First-principles data

| Formula | Case | Method | Remark | Formation energy of the initial state from the neutral dangling bond and gas-phase NH₃ [eV] | Energy of the transition state with respect to the neutral dangling bond plus free NH₃ [eV] | Final-state energy on the reaction path, measured from the unreacted neutral dangling bond and isolated NH₃ [eV] |
|---|---|---|---|---|---|---|
| a Si dangling bond (backed by two C and one N) near the interface of nitrided SiO2 on 4H-SiC(11-20) | 0.6 Å into the 4H-SiC from interface 1, total charge 0, reaction: Si• + NH3 → Si-NH2 + H | HISS | one path at one site in one model; the bonds that change differ from those named; not checked against measurements | -0.43 | 0.97 | 0.50 |